Calculated properties

Q: What does r2SCAN+rVV10 give for tricarbonyl(2,3-dimethylbutadiene)ruthenium adsorbed on a full inhibitor layer of (dimethylamino)trimethylsilane (bound by SiMe3(NMe2) + H* → SiC3H9* + C2H7N; 2.8 per nm²) on a-SiO2 with a surface OH coverage of 4.1 per nm² (1.45 nm² cell) (remark: not checked against measurements; one patch of a glass that a learned potential made; the slab has a lower form)?
A: The molecular adsorption energy (negative if bound) is -0.56 eV.